With DFT-r2SCAN, we obtain for the (100) surface of zinc-blende AlP (F-43m) (ending in half a plane of Al over P) a surface energy γ of 1.51 J/m².

Calculations on the (110) surface of SrPt2 (Fd-3m) (ending in half a plane of Pt over SrPt) with DFT-r2SCAN yield a surface energy γ of 1.30 J/m².

Calculations on a (210)-oriented surface of tantalum cobalt phosphide (TaCoP) (Pnma) (top layer P, then Ta) with DFT-r2SCAN yield a surface energy γ of 1.96 J/m².

Calculations on a (10$\bar{1}$1)-oriented surface of Sr$_{2}$Ca(PO$_{4}$)$_{2}$ (R$\bar{3}$m) (top layer a half-occupied layer of Ca, then Sr) with DFT-r2SCAN yield a surface energy γ of 0.75 J/m².

With DFT-r2SCAN, we obtain for a (10$\bar{1}$1)-oriented surface of rhombohedral B$_{13}$C$_{2}$ (top layer a half-occupied layer of B, then C) a surface energy γ of 3.00 J/m².

With DFT-r2SCAN, we obtain for a (10$\bar{1}$0)-oriented surface of NiAs-type AlAs (top layer a half-occupied layer of Al, then As) a surface energy γ of 0.82 J/m².

Calculations on the (10-12) surface of LaAlSi2 (P-3m1) (ending in Al over LaSi2) with DFT-r2SCAN yield a surface energy γ of 0.78 J/m².

Calculations on a (001)-oriented surface of vanadium nickel silicide (VNiSi) (Pnma) (top layer V, then Si) with DFT-r2SCAN yield a surface energy γ of 2.55 J/m².

Calculations on the (210) surface of pyrite-type MnTe2 (Pa-3) (ending in half a plane of Mn over Te) with r2SCAN+rVV10 yield a surface energy γ of 0.56 J/m².

With DFT-r2SCAN, we obtain for a (101)-oriented surface of zirconium cobalt silicide (ZrCoSi) (Pnma) (top layer Zr$_{2}$Si, then Co) a surface energy γ of 1.95 J/m².

Calculations on a (110)-oriented surface of KNaGeO$_{3}$ (Pna2$_{1}$) (top layer Na, then KO) with DFT-r2SCAN yield a surface energy γ of 0.63 J/m².

Calculations on a (010)-oriented surface of ZnSeO$_{3}$ (Pbca) (top layer O, then Se) with DFT-r2SCAN yield a surface energy γ of 0.52 J/m².

With DFT-r2SCAN, we obtain for a (100)-oriented surface of Hg$_{2}$Ge$_{2}$AsP$_{3}$ (C2) (top layer a half-occupied layer of P, then HgGe) a surface energy γ of 0.66 J/m².

With DFT-r2SCAN, we obtain for a (10$\bar{1}$0)-oriented surface of scandium sulfide (ScS) (P6$_{3}$/mmc) (top layer S (out of Sc$_{2}$S), then 2 Sc (out of Sc$_{2}$S) and 2 S) a surface energy γ of 0.92 J/m².

Calculations on a (100)-oriented surface of yttrium germanide (YGe) (Pnma) (top layer Y, then Ge) with DFT-r2SCAN yield a surface energy γ of 1.63 J/m².

With r2SCAN+U, we obtain for a (001)-oriented surface of magnesium nickel tantalum oxide (Mg$_{2}$NiTa$_{2}$O$_{8}$) (C2/c) (top layer O, then 2 O) a surface energy γ of 1.35 J/m².

Calculations on the (011) surface of Ba2Ca(HPO4)2(H2PO4)2 (P21/c) (ending in H (out of BaHO2) over BaO2 (out of BaHO2) and HO) with DFT-r2SCAN yield a surface energy γ of 0.38 J/m².

With DFT-r2SCAN, we obtain for a (013)-oriented surface of copper zirconium fluoride (Cu$_{2}$ZrF$_{8}$) (I222) (top layer F, then F and F) a surface energy γ of 0.47 J/m².

Calculations on a (110)-oriented surface of cobalt sulfide (CoS$_{2}$) (Pa$\bar{3}$) (top layer S, then Co$_{2}$S$_{2}$) with DFT-r2SCAN yield a surface energy γ of 0.93 J/m².

Calculations on a (100)-oriented surface of C15 Laves phase BaPd$_{2}$ (Fd$\bar{3}$m) (top layer a half-occupied layer of Ba, then 2 Pd) with DFT-r2SCAN yield a surface energy γ of 0.92 J/m².

Calculations on a (010)-oriented surface of silver sulfide (Ag$_{2}$S) (Cmcm) (top layer S, then Ag) with DFT-r2SCAN yield a surface energy γ of 0.27 J/m².

Calculations on a (001)-oriented surface of C$_{22}$H$_{20}$CuN$_{4}$O$_{6}$ (P$\bar{1}$) (top layer H (out of CH), then O, H, CN (out of C$_{2}$N), C, H, C, C (out of C$_{2}$N), H, C (out of CH) and H) with r2SCAN+rVV10 yield a surface energy γ of 0.18 J/m².

Calculations on a (101)-oriented surface of YCuOSe (P4/nmm) (top layer Y, then CuO) with DFT-r2SCAN yield a surface energy γ of 0.88 J/m².

With DFT-r2SCAN, we obtain for a (001)-oriented surface of monoclinic KYW$_{2}$O$_{8}$ (top layer O, then O and O) a surface energy γ of 0.73 J/m².

With r2SCAN+rVV10, we obtain for the (112) surface of C16H12MnN2O4 (P-1) (ending in H (out of CH) over O (out of OH2), N, half a plane of C, H, 2 H (out of OH2), C (out of CH) and C) a surface energy γ of 0.34 J/m².

Calculations on a (001)-oriented surface of Sr$_{5}$Ge$_{2}$N$_{6}$ (C2/c) (top layer Sr, then N) with DFT-r2SCAN yield a surface energy γ of 1.08 J/m².

Calculations on a (10$\bar{1}$)-oriented surface of BaSiO$_{3}$ (C2/c) (top layer O, then Ba) with DFT-r2SCAN yield a surface energy γ of 0.58 J/m².

With DFT-r2SCAN, we obtain for a (101)-oriented surface of theta-CuAl$_{2}$ (I4/mcm) (top layer Al, then Cu) a surface energy γ of 1.22 J/m².

With DFT-r2SCAN, we obtain for a (10$\bar{1}$0)-oriented surface of Ca$_{2}$RhAl$_{3}$ intermetallic (P6$_{3}$/mmc) (top layer Ca$_{2}$Al, then 2 Al) a surface energy γ of 0.96 J/m².

Calculations on a (010)-oriented surface of farringtonite Mg$_{3}$(PO$_{4}$)$_{2}$ (P2$_{1}$/c) (top layer a half-occupied layer of Mg, then O) with DFT-r2SCAN yield a surface energy γ of 1.14 J/m².

Calculations on a (0001)-oriented surface of Ca$_{2}$Ni$_{7}$ intermetallic (R$\bar{3}$m) (top layer a half-occupied layer of Ni, then Ca) with DFT-r2SCAN yield a surface energy γ of 1.23 J/m².

With DFT-r2SCAN, we obtain for the (001) surface of PdO2 (P42/mnm) (ending in half a plane of PdO2 over PdO2) a surface energy γ of 1.84 J/m².